Calculations on Rb3Pb2PaS6 (C2/m) with r2SCAN+rVV10 yield a distance to the next valence band of 0.55 eV. Calculations on Cs2HfBrCl5 (I4mm) with r2SCAN+rVV10 yield a distance to the next valence band of 0.00 eV. Calculations on Ca3BrCl5 (Cmmm) with r2SCAN+rVV10 yield a distance to the next valence band of 0.05 eV. With r2SCAN+rVV10, we obtain for C3H6BiI2NS2 (No. 15) a distance to the next valence band of 0.00 eV. Calculations on Pb4MgTi2WO12 (I4/mmm) with r²SCAN yield a distance to the next valence band of 0.17 eV. With r2SCAN+rVV10, we obtain for La5C2Br9 (No. 62) a distance to the next valence band of 0.00 eV. Calculations on TlYSiS4 (No. 11) with r2SCAN+rVV10 yield a distance to the next valence band of 0.11 eV. With r²SCAN, we obtain for barite-type BaBeF4 a distance to the next valence band of 0.00 eV.